Computed values

## In0.0625Ga0.9375As0.6875Sb0.3125/In0.625Al0.375As on InP(001)
HSE06 with spin–orbit coupling results
Ec(In₀.₆₂₅Al₀.₃₇₅As) - Ec(In₀.₀₆₂₅Ga₀.₉₃₇₅As₀.₆₈₇₅Sb₀.₃₁₂₅): 0.052 eV
Ev(In₀.₀₆₂₅Ga₀.₉₃₇₅As₀.₆₈₇₅Sb₀.₃₁₂₅) - Ev(In₀.₆₂₅Al₀.₃₇₅As): 0.492 eV
calculated Eg(In₀.₀₆₂₅Ga₀.₉₃₇₅As₀.₆₈₇₅Sb₀.₃₁₂₅): 0.605 eV
calculated Eg(In₀.₆₂₅Al₀.₃₇₅As): 1.149 eV